Simulation summary

Crystal, Symmetry, Method, Result
GaPt₆W, "P4/mmm, no. 123", r2SCAN, "Ga 4p electron count per atom (filled states) 2.2; gallium 4p band centre (filled states only, Fermi level at zero) -5.20 eV"
AgCs₂ClF₈, "Immm, no. 71", r2SCAN, F 2p electron count per atom (filled states) 5.5; normalized first moment of the occupied F 2p projected density of states about the VBM -2.35 eV
TaAuRb₂Se₄, "Fddd, no. 70", r²SCAN+rVV10, Rb 4p electron count per atom (filled states) 6.0; normalized first moment of the occupied Rb 4p projected density of states about the VBM -10.78 eV; Au 5d electron count per atom (filled states) 9.6; normalized first moment of the occupied Au 5d projected density of states about the VBM -3.57 eV; Ta 5d electron count per atom (filled states) 3.8; Se 4p electron count per atom (filled states) 4.7
Co₄TmBaO₇, "P1, no. 1", r²SCAN+U, O 2p electron count per atom (filled states) 5.2; normalized first moment of the occupied O 2p projected density of states about the VBM -3.32 eV
GaMoNbC, "P6₃mc, no. 186", r2SCAN, "Nb 4d electron count per atom (filled states) 4.1; niobium 4d band centre (filled states only, Fermi level at zero) -3.48 eV; Mo 4d electron count per atom (filled states) 5.1; molybdenum 4d band centre (filled states only, Fermi level at zero) -3.50 eV; Ga 4s electron count per atom (filled states) 1.1; gallium 4s band centre (filled states only, Fermi level at zero) -6.76 eV"
TlMn2Br6, P-31m, r²SCAN+U+rVV10, Tl 6s electron count per atom (filled states) 1.6; normalized first moment of the occupied Tl 6s projected density of states about the VBM -4.44 eV; Tl 6p electron count per atom (filled states) 1.1; Mn 3d electron count per atom (filled states) 5.2; normalized first moment of the occupied Mn 3d projected density of states about the VBM -3.54 eV; Br 4p electron count per atom (filled states) 5.5
LiNdGeO4, Pbcn, r2SCAN, Nd 5d electron count per atom (filled states) 1.2; normalized first moment of the occupied Nd 5d projected density of states about the VBM -2.49 eV; Ge 4s electron count per atom (filled states) 0.6; normalized first moment of the occupied Ge 4s projected density of states about the VBM -6.41 eV; Ge 4p electron count per atom (filled states) 1.0; normalized first moment of the occupied Ge 4p projected density of states about the VBM -3.64 eV
NaBiS₂O₈, "P2₁/m, no. 11", r2SCAN, Bi 6s electron count per atom (filled states) 1.9; normalized first moment of the occupied Bi 6s projected density of states about the VBM -7.84 eV; Bi 6p electron count per atom (filled states) 1.2; normalized first moment of the occupied Bi 6p projected density of states about the VBM -4.92 eV; S 3p electron count per atom (filled states) 1.2; normalized first moment of the occupied S 3p projected density of states about the VBM -6.02 eV
C6H5Ag2BrO5S, P21/c, r²SCAN+rVV10, O 2p electron count per atom (filled states) 4.9; normalized first moment of the occupied O 2p projected density of states about the VBM -4.60 eV; S 3p electron count per atom (filled states) 1.3; normalized first moment of the occupied S 3p projected density of states about the VBM -7.50 eV; Br 4p electron count per atom (filled states) 4.9; normalized first moment of the occupied Br 4p projected density of states about the VBM -3.57 eV
Al₁₁Zn₁₈, "Cm, no. 8", r2SCAN, "Zn 3d electron count per atom (filled states) 10; zinc 3d band centre (filled states only, Fermi level at zero) -7.81 eV; Al 3p electron count per atom (filled states) 3.0; aluminum 3p band centre (filled states only, Fermi level at zero) -4.14 eV"
HgCeCsBr₆, "P312, no. 149", r²SCAN+rVV10, Cs 5p electron count per atom (filled states) 6.0; normalized first moment of the occupied Cs 5p projected density of states about the VBM -8.33 eV; Ce 5d electron count per atom (filled states) 1.6; Ce 4f electron count per atom (filled states) 1.2; normalized first moment of the occupied Ce 4f projected density of states about the VBM -0.28 eV; Hg 5d electron count per atom (filled states) 10
HfCe₃O₇, "Cmcm, no. 63", r²SCAN+U, "Ce 5d electron count per atom (filled states) 1.2; cerium 5d band centre (filled states only, Fermi level at zero) -4.62 eV; Ce 4f electron count per atom (filled states) 1.1; cerium 4f band centre (filled states only, Fermi level at zero) -1.00 eV; Hf 5d electron count per atom (filled states) 1.7; hafnium 5d band centre (filled states only, Fermi level at zero) -4.96 eV"
Na2Nb2MoS6, R32, r2SCAN, Nb 4d electron count per atom (filled states) 4.1; Mo 4d electron count per atom (filled states) 5.2; normalized first moment of the occupied Mo 4d projected density of states about the VBM -3.10 eV; S 3p electron count per atom (filled states) 4.6; normalized first moment of the occupied S 3p projected density of states about the VBM -3.93 eV
NaCa3SbO6, R-3c, r2SCAN, Sb 5s electron count per atom (filled states) 0.7; normalized first moment of the occupied Sb 5s projected density of states about the VBM -7.06 eV; Sb 5p electron count per atom (filled states) 1.1; normalized first moment of the occupied Sb 5p projected density of states about the VBM -3.86 eV; O 2p electron count per atom (filled states) 5.3; normalized first moment of the occupied O 2p projected density of states about the VBM -1.58 eV
Nb₄Bi₅NaO₁₈, "Cm, no. 8", r2SCAN, O 2p electron count per atom (filled states) 4.9; normalized first moment of the occupied O 2p projected density of states about the VBM -2.34 eV
Sr₃Se₂I₂, "C2/m, no. 12", r²SCAN+rVV10, Se 4p electron count per atom (filled states) 5.5; normalized first moment of the occupied Se 4p projected density of states about the VBM -0.76 eV; I 5p electron count per atom (filled states) 5.7; normalized first moment of the occupied I 5p projected density of states about the VBM -1.92 eV
CdCu₂GeTe₃Se, "Cm, no. 8", r²SCAN+rVV10, Ge 4p electron count per atom (filled states) 2.4; Te 5s electron count per atom (filled states) 1.8; normalized first moment of the occupied Te 5s projected density of states about the VBM -11.78 eV; Te 5p electron count per atom (filled states) 4.6; normalized first moment of the occupied Te 5p projected density of states about the VBM -3.28 eV; Se 4p electron count per atom (filled states) 4.7
Mg7(PO4)2(OH)8, P21/c, r2SCAN, H 1s electron count per atom (filled states) 0.3; normalized first moment of the occupied H 1s projected density of states about the VBM -5.15 eV; P 3p electron count per atom (filled states) 1.0; normalized first moment of the occupied P 3p projected density of states about the VBM -4.77 eV; O 2p electron count per atom (filled states) 5.2; normalized first moment of the occupied O 2p projected density of states about the VBM -2.44 eV
C₁₄H₁₄BrNO₅, "P2₁, no. 4", r²SCAN+rVV10, C 2p electron count per atom (filled states) 2.7; normalized first moment of the occupied C 2p projected density of states about the VBM -5.32 eV; H 1s electron count per atom (filled states) 0.7; normalized first moment of the occupied H 1s projected density of states about the VBM -5.65 eV; O 2p electron count per atom (filled states) 4.4; normalized first moment of the occupied O 2p projected density of states about the VBM -4.55 eV
AuRbSeS₂, "C2/c, no. 15", r²SCAN+rVV10, S 3p electron count per atom (filled states) 4.6; normalized first moment of the occupied S 3p projected density of states about the VBM -2.86 eV
CoFeY₂Si₄, "Amm2, no. 38", r2SCAN, "Si 3p electron count per atom (filled states) 2.9; silicon 3p band centre (filled states only, Fermi level at zero) -3.64 eV"
Ca4Ir7As6, Im-3m, r2SCAN, "Ir 5d electron count per atom (filled states) 8.1; iridium 5d band centre (filled states only, Fermi level at zero) -3.03 eV; As 4s electron count per atom (filled states) 1.7; arsenic 4s band centre (filled states only, Fermi level at zero) -12.22 eV; As 4p electron count per atom (filled states) 3.7; arsenic 4p band centre (filled states only, Fermi level at zero) -4.62 eV"
CrTi₂B₂, "P4/mbm, no. 127", r2SCAN, "Ti 3d electron count per atom (filled states) 2.8; titanium 3d band centre (filled states only, Fermi level at zero) -2.10 eV; Cr 3d electron count per atom (filled states) 5.0; chromium 3d band centre (filled states only, Fermi level at zero) -1.83 eV; B 2p electron count per atom (filled states) 2.7; boron 2p band centre (filled states only, Fermi level at zero) -3.06 eV"
Sr3GaSn2, Pnma, r2SCAN, "Sn 5p electron count per atom (filled states) 3.7; tin 5p band centre (filled states only, Fermi level at zero) -1.55 eV"
PdNi₂Ge₄, "R3̄m, no. 166", r2SCAN, "Ni 3d electron count per atom (filled states) 8.9; nickel 3d band centre (filled states only, Fermi level at zero) -2.59 eV; Pd 4d electron count per atom (filled states) 9.2; palladium 4d band centre (filled states only, Fermi level at zero) -3.70 eV; Ge 4s electron count per atom (filled states) 1.5; germanium 4s band centre (filled states only, Fermi level at zero) -8.89 eV"
sodium persulfate (Na₂S₂O₈), "P1̄, no. 2", r2SCAN, S 3p electron count per atom (filled states) 1.3; normalized first moment of the occupied S 3p projected density of states about the VBM -6.01 eV; O 2p electron count per atom (filled states) 4.7; normalized first moment of the occupied O 2p projected density of states about the VBM -3.00 eV
IrLa₄Te₃, "Cmmm, no. 65", r²SCAN+rVV10, "Te 5s electron count per atom (filled states) 1.6; tellurium 5s band centre (filled states only, Fermi level at zero) -11.77 eV; Te 5p electron count per atom (filled states) 4.4; tellurium 5p band centre (filled states only, Fermi level at zero) -3.50 eV"
Zn₃MgSb₃, "R3̄, no. 148", r2SCAN, "Zn 3d electron count per atom (filled states) 10; zinc 3d band centre (filled states only, Fermi level at zero) -7.32 eV; Sb 5s electron count per atom (filled states) 1.8; antimony 5s band centre (filled states only, Fermi level at zero) -9.13 eV; Sb 5p electron count per atom (filled states) 4.4; antimony 5p band centre (filled states only, Fermi level at zero) -2.41 eV"
RhYLaGe, "Amm2, no. 38", r2SCAN, "Rh 4d electron count per atom (filled states) 8.3; rhodium 4d band centre (filled states only, Fermi level at zero) -2.67 eV; Ge 4s electron count per atom (filled states) 1.3; germanium 4s band centre (filled states only, Fermi level at zero) -8.68 eV; Ge 4p electron count per atom (filled states) 3.1; germanium 4p band centre (filled states only, Fermi level at zero) -2.45 eV"
Al₃ScYSi₂, "Cm, no. 8", r2SCAN, "Y 4d electron count per atom (filled states) 2.5; yttrium 4d band centre (filled states only, Fermi level at zero) -2.56 eV; Sc 3d electron count per atom (filled states) 2.0; scandium 3d band centre (filled states only, Fermi level at zero) -1.94 eV; Al 3p electron count per atom (filled states) 2.1; aluminum 3p band centre (filled states only, Fermi level at zero) -3.86 eV"
Ga₃Zn₂Ba₃, "Cmcm, no. 63", r2SCAN, "Ga 4p electron count per atom (filled states) 3.1; gallium 4p band centre (filled states only, Fermi level at zero) -1.64 eV"
TaFeSe₃, "P2₁/m, no. 11", r²SCAN+rVV10, "Fe 3d electron count per atom (filled states) 6.6; iron 3d band centre (filled states only, Fermi level at zero) -2.90 eV; Ta 5d electron count per atom (filled states) 3.8; Se 4p electron count per atom (filled states) 4.4; selenium 4p band centre (filled states only, Fermi level at zero) -3.36 eV"